DFT results

HSE06-D3(BJ)//r2SCAN+rVV10 gives the etch step (*Si)2(*SiF)SnF + HF(g) → (*Si)2SnF2 + *SiHF (HF breaking the Sn-Si dimer bond; Sn in place of the reacting Si atom) on fluorine-passivated Si(100)-2×1 surface with one fluorine atom on each dimer atom (supercell cross-section 1.18 nm²) (remark: its k-points omit Γ, so the gap may be too wide) a computed gap of the thin slab with its surface states (before the step) of 1.83 eV, a highest occupied level of the slab (before the step, relative to vacuum) of -7.21 eV, a lowest unoccupied level of the slab (before the step, relative to vacuum) of -5.38 eV, a computed gap of the thin slab with its surface states (at the transition state) of 1.85 eV and a computed gap of the thin slab with its surface states (with the products adsorbed) of 1.87 eV. HSE06-D3(BJ)//r2SCAN+rVV10 gives the etch step (*O)2Si(OH)2 + H2O(g) + H2O(g) → (*O)Si(OH)3 + *OH + H2O(g) (H2O breaking the Si-O back bond, with a second H2O as the proton's relay; once the site has reacted with 1 H2O) on amorphous SiO2 with a surface OH concentration of 4.1 × 10¹⁴ cm⁻² (Si site, reactant r(Si-O) = 1.61, 1.63, 1.63, 1.63 Å, rupture of the 1.63 Å bond, A_cell = 1.45 nm²) (remark: one patch of a glass that a learned potential made; one site of one small amorphous model; the surface is metastable, as it has a lower form) a computed gap of the thin slab with its surface states (before the step) of 7.39 eV, a highest occupied level of the slab (before the step, relative to vacuum) of -9.03 eV, a lowest unoccupied level of the slab (before the step, relative to vacuum) of -1.64 eV, a computed gap of the thin slab with its surface states (at the transition state) of 7.16 eV, a computed gap of the thin slab with its surface states (after the step, with any gaseous product gone) of 7.57 eV and a highest occupied level of the slab (after the step, with any gaseous product gone, relative to vacuum) of -9.35 eV.